DFT results

At the ωB97M-V//ωB97X-D3(BJ) level, gaseous Cr(CO)5(PF3) (name: pentacarbonyl(trifluorophosphine)chromium) shows a Cr 3d weight in the hole orbital created by vertical ionization of 68 %, an O 2p weight in the hole orbital created by vertical ionization of 19 %, a C 2p weight in the hole orbital created by vertical ionization of 11 % and a hole-orbital RMS radius (vertical ionisation) of 1.7 Å.